[HSE06 on r²SCAN+rVV10 geometries] bilayer of GaSe-type GaInSe2 (Se-In-Ga-Se from the bottom) on GaSe-type GaInSe2 (Se-Ga-In-Se from the bottom) in AbbA CbbC stacking, atomic planes listed from the bottom, A/B/C for anions and a/b/c for cations (remark: not checked against measurements): valence band maximum relative to the vacuum above (at 0.18 of the way from Γ to K) = -5.964 eV, share of the valence band maximum on layer 1 from the bottom = 50 %, share of the valence band maximum on layer 2 from the bottom = 50 %, conduction band minimum relative to the vacuum above (at Γ) = -4.039 eV, share of the conduction band minimum on layer 1 from the bottom = 50 %, share of the conduction band minimum on layer 2 from the bottom = 50 %
[rev-vdW-DF2] a bilayer of α-In2Se3-type Al2Te3 (fourfold side down) in AbBcA CaAbC stacking, sites lettered from the bottom, anions in capitals (remark: not checked against measurements; rough, as the gap is nearly or fully closed): valence band maximum relative to the vacuum above = -5.706 eV, conduction band minimum relative to the vacuum above = -5.688 eV
[DFT (LDA)] a CuInP2S6-type monolayer of CuYP2S6, relaxed from a polar start, dipole pointing up (remark: not checked against measurements; another form is lower than the polar one): valence band maximum relative to the vacuum above = -6.201 eV, conduction band minimum relative to the vacuum above = -4.393 eV
[HSE06 on r²SCAN+rVV10 geometries] a bilayer of HfSSe (S-Hf-Se from the bottom) on ZrS2 in AbC AcB stacking, sites lettered from the bottom, anions in capitals, strained to a common lattice (remark: not checked against measurements): valence band maximum relative to the vacuum above (at Γ) = -6.363 eV, share of the valence band maximum on layer 1 from the bottom = 0.00 %, share of the valence band maximum on layer 2 from the bottom = 100 %, conduction band minimum relative to the vacuum above (at M) = -5.104 eV, share of the conduction band minimum on layer 1 from the bottom = 99 %, share of the conduction band minimum on layer 2 from the bottom = 1 %